compound  space group  theory  total magnetic moment per atom [μ_B/atom]
Co3OF5  P-1, no. 2  r2SCAN+U  0.1
CoAgAl2  P4/mmm  r²SCAN  0.0
TaNi9As2  P4/mmm, no. 123  r²SCAN  0.2
YSc4  I4/mmm  r²SCAN  0.2
K2Cu2TeO6  C2/m, no. 12  r²SCAN  0.0
Sc7Sn  Fm-3m, no. 225  r²SCAN  0.0
Fe2CoGaN  P4/mmm  r²SCAN  1.1
FeCo10B3  Fm-3m, no. 225  r²SCAN  1.2
tavorite-type LiNi(SO4)F  -  r2SCAN+U  0.0
Ce4MnBr5  C2/m, no. 12  r2SCAN+rVV10  0.0
La10Ga3Ge3  P-62m, no. 189  r²SCAN  0.0
CsK2TcBr8  P2/m, no. 10  r2SCAN+rVV10  0.0
NaAgUSe3  Cmcm  r2SCAN+rVV10  0.0
Tl2PbPu3O12  C2, no. 5  r²SCAN  0.0
ScV(PO4)2  C2/m, no. 12  r2SCAN+U  0.0
Cu2Ti3V(PO4)6  P1, no. 1  r2SCAN+U  0.0